DFT results

HSE06 run on spinel Ga2O4Zn, arsenic substitutional on oxygen, on 1 of 16 sublattice sites (remark: doubtful: it includes the strain energy of another functional's geometry) finished: energy of substitution = 7.4 eV
GGA-PBEsol run on In2Mg6Zn in P-62m, aluminum substitutional on magnesium (12-fold site), on 1 of 18 sublattice sites finished: energy of substitution = 0.2 eV
PET-OMAD-S (machine-learned potential) run on Ag2Si2Sr in I4/mmm, yttrium substitutional on strontium, on 1 of 5 sublattice sites finished: energy of substitution = -0.6 eV
r²SCAN run on Zn3GaO4 in I-42m, Al substituting for Ga, 1 in 4 finished: energy of substitution = -2.6 eV
r²SCAN run on β-O2Pb in P42/mnm, rhenium substitutional on lead, on 1 of 8 sublattice sites (remark: doubtful) finished: energy of substitution = -3.3 eV
r²SCAN run on Ge6Se3SnTe4 in Cm, aluminum substitutional on tin, on 1 of 4 sublattice sites (remark: doubtful: it includes the strain energy of another functional's geometry) finished: energy of substitution = 0.2 eV
SevenNet-0+D3(BJ) (machine-learned potential) run on half-Heusler GePtTi in F-43m, chromium substitutional on germanium, on 1 of 8 sublattice sites finished: energy of substitution = 2.6 eV
N12 run on Bi2CdK2Rb2 in R-3m, thallium substitutional on cadmium, on 1 of 4 sublattice sites (remark: doubtful: it includes the strain energy of another functional's geometry) finished: energy of substitution = 0.7 eV